Computed values

Q: What does r2SCAN give for Ag solute at the Σ9(221)[1-10] STGB in fcc Cu (areal solute density 1/0.77 nm⁻²) (remark: not checked against measurements)?
A: The free surface segregation energy E_seg (bulk Cu substitutional reference, as-cleaved solute site, exothermic negative) is -0.55 eV.